crystal; system; method; remark; result
amorphous Ga2O3; "O atom (of a hydroxyl; neighbours Ga at 1.88 Å (which has 4 O), Ga at 1.96 Å (6 O); H at 0.978 Å; 0.98 Å from the defect) at interstitial H (charge +1; as a hydroxyl; nearest metals Ga at 2.4 Å, Ga at 2.5 Å, Ga at 2.5 Å, Ga at 2.6 Å and Ga at 3.0 Å)"; r²SCAN; "such values missed their lab check; a learned potential made the glass; the sign means little, as η is near 1"; "¹⁷O quadrupolar coupling constant C_Q 6.33 MHz; EFG tensor asymmetry 0.81"
amorphous ternary oxide containing indium and gallium in a mole ratio of 1 to 1; O atom (bonded to 1 In and 2 Ga at 1.83 to 2.10 Å), non-defective cell, melt-quench realization 7; r²SCAN with semicore states; "such values missed their lab check; a learned potential made the glass"; ¹⁷O quadrupolar coupling constant C_Q 5.12 MHz
amorphous ternary oxide containing indium and zinc in a mole ratio of 1 to 3; "O atom (bonded to 1 In and 3 Zn; 2.52 Å from the defect) at interstitial H (charge -1; as a hydroxyl; nearest metals Zn at 2.3 Å, Zn at 2.4 Å, Zn at 2.5 Å, Zn at 2.5 Å and Zn at 2.5 Å)"; r²SCAN; "such values missed their lab check; a learned potential made the glass; it may ionize in a larger cell; metals trap two of the electrons, and in HSE06 such forms are almost never as stable as charge +1"; "¹⁷O quadrupolar coupling constant C_Q 1.75 MHz; EFG tensor asymmetry 0.77"
amorphous ternary oxide containing gallium and zinc in a mole ratio of 1 to 1; "O atom (bonded to 2 Ga and 1 Zn; 2.81 Å from the defect) at an O vacancy (charge +2; the missing O was bonded to 2 Ga and 1 Zn; nearest metals Ga at 2.0 Å, Ga at 2.1 Å, Zn at 2.1 Å, Ga at 2.2 Å and Ga at 3.2 Å)"; r²SCAN; "such values missed their lab check; a learned potential made the glass; includes a lasting rearrangement of the glass"; "¹⁷O quadrupolar coupling constant C_Q 5.19 MHz; EFG tensor asymmetry 0.81"
amorphous ternary oxide containing gallium and zinc in a mole ratio of 5 to 1; O atom (bonded to 3 Ga and 1 Zn at 1.94 to 2.07 Å), non-defective cell, melt-quench realization 6; LAK on r²SCAN geometries; "such values missed their lab check; a learned potential made the glass"; ¹⁷O quadrupolar coupling constant C_Q -3.10 MHz
amorphous In-Ga-Zn oxide (In:Ga:Zn = 3:2:1); "O atom (bonded to 2 In and 2 Ga; 3.33 Å from the defect) at an O vacancy (charge +2; the missing O was bonded to 1 In, 2 Ga and 1 Zn; nearest metals In at 2.3 Å, Zn at 2.4 Å, Ga at 2.6 Å, Ga at 2.7 Å and Ga at 3.1 Å)"; LAK on r²SCAN geometries; "such values missed their lab check; a learned potential made the glass; the sign means little, as η is near 1"; ¹⁷O quadrupolar coupling constant C_Q 3.50 MHz
amorphous InGaZnO_x (In/Ga/Zn molar ratio 1/2/1); "O atom (bonded to 2 Ga and 1 Zn; 3.11 Å from the defect) at an O vacancy holding one H (charge +1; as H on metal; the missing O was bonded to 1 In and 2 Ga; nearest metals Ga at 1.7 Å, In at 2.7 Å, Ga at 2.9 Å, Ga at 3.0 Å and Zn at 3.1 Å)"; LAK on r²SCAN geometries; "such values missed their lab check; a learned potential made the glass"; ¹⁷O quadrupolar coupling constant C_Q -4.63 MHz
amorphous In-Ga oxide (In:Ga = 1:5); O atom (bonded to 3 Ga at 1.86 to 2.03 Å), defect-free, quenched sample 8; r²SCAN with semicore states; "such values missed their lab check; a learned potential made the glass"; ¹⁷O quadrupolar coupling constant C_Q 4.45 MHz